beta-silicon nitride, Si_N-Si_N, charge +1, spin 1/2, on the N site with 3 Si at a mean 1.73 Å and the N site with 3 Si at a mean 1.73 Å, about C3 symmetry, nucleus: N with 3 Si at 1.72 Å, 6.01 Å from the atom with the most spin by PBEsol on HSE06 geometries (remark: this charge is never the stable one) => isotropic hyperfine parameter A_iso of ¹⁴N 1.00 MHz, ¹⁴N anisotropic hyperfine constant b (A∥ = a + 2b) 0.19 MHz, CQ(¹⁴N) -1.76 MHz, Voronoi atomic spin population ρ 0.004 electrons